formula  system  method  remark  dissociation energy at 0 K [eV]
gas-phase dissociation Ir(acac)(cod) → Ir(cod) + acac  acac: acetylacetonato, cod: 1,5-cyclooctadiene  r²SCAN-D4//ωB97X-D3(BJ)  not checked against measurements  5.15
the gas-phase dissociation MoF2(OH) → MoF2 + OH  -  ωB97M-V//ωB97X-D3(BJ)  not checked against measurements  4.42
Cl atom loss from gaseous MoCl5(AsH3) to form MoCl4(AsH3)  -  r²SCAN-D4//ωB97X-D3(BJ)  not checked against measurements  2.00
gas-phase dissociation SiMe2(NH2)2 → SiMe2(NH2) + NH2  -  PBE0-D3(BJ)//ωB97X-D3(BJ)  not checked against measurements  4.47
gas-phase Mo(CO)2 fragmentation yielding Mo(CO) and CO  -  PBE0-D3(BJ)//ωB97X-D3(BJ)  not checked against measurements; a ground state's spin is unsure  1.88
gas-phase dissociation GaMe(nPr) → GaMe + nPr  -  B2GP-PLYP-D3(BJ)//ωB97X-D3(BJ)  not checked against measurements  1.23
gas-phase WF(OH) fragmentation yielding WF and OH  -  B2GP-PLYP-D3(BJ)//ωB97X-D3(BJ)  not checked against measurements; a ground state's spin is unsure  5.59
Cl atom loss from gaseous SiHClBrI to form SiHBrI  -  r²SCAN-D4//ωB97X-D3(BJ)  not checked against measurements  4.41
gas-phase LaCl3(PH3) fragmentation yielding LaCl3 and PH3  -  CCSD(T)//ωB97X-D3(BJ)  not checked against measurements  0.66
gas-phase dissociation C6H5I → Ph + I  parent molecule: iodobenzene  CCSD(T)//ωB97X-D3(BJ)  not checked against measurements  2.84
Ag(PF3) → Ag + PF3 (gas phase)  -  CCSD(T)//ωB97X-D3(BJ)  not checked against measurements  0.05
gas-phase dissociation Si(NMe2)(OMe) → Si(NMe2) + OCH3  -  B2GP-PLYP-D3(BJ)//ωB97X-D3(BJ)  not checked against measurements  4.56
gas-phase dissociation AlH2(OiPr) → AlH2 + OiPr  -  CCSD(T)//ωB97X-D3(BJ)  not checked against measurements  5.10
gas-phase MoH(CO)5 fragmentation yielding MoH(CO)4 and CO  -  PBE0-D3(BJ)//ωB97X-D3(BJ)  not checked against measurements  1.54
the gas-phase dissociation HfF3(OH) → HfF2(OH) + F  -  PBE0-D3(BJ)//ωB97X-D3(BJ)  not checked against measurements  6.77
gas-phase dissociation BCl(OMe) → BCl + OCH3  -  ωB97M-V//ωB97X-D3(BJ)  not checked against measurements  4.00
the gas-phase dissociation GeH3(CF3) → GeH2(CF3) + H  -  PBE0-D3(BJ)//ωB97X-D3(BJ)  not checked against measurements  3.49
gas-phase dissociation GeH3(NHMe) → GeH3 + NHMe  -  PBE0-D3(BJ)//ωB97X-D3(BJ)  not checked against measurements  3.13
gas-phase dissociation Si(iBu)Cl2 → SiCl2 + iBu  -  B2GP-PLYP-D3(BJ)//ωB97X-D3(BJ)  not checked against measurements  1.98
gas-phase dissociation Zr(NH2)2(NMe2)2 → Zr(NH2)(NMe2)2 + NH2  -  B2GP-PLYP-D3(BJ)//ωB97X-D3(BJ)  not checked against measurements  4.25
Br atom loss from gaseous NbBr4 to form NbBr3  -  CCSD(T)//ωB97X-D3(BJ)  not checked against measurements  3.47
the gas-phase dissociation ZnCl2(PH3) → ZnCl2 + PH3  -  B2GP-PLYP-D3(BJ)//ωB97X-D3(BJ)  not checked against measurements  0.45
reaction BaH(g) → Ba(g) + H(g)  -  ωB97M-V//ωB97X-D3(BJ)  not checked against measurements  1.99
gas-phase dissociation Sb(OMe) → Sb + OCH3  -  PBE0-D3(BJ)//ωB97X-D3(BJ)  not checked against measurements  2.38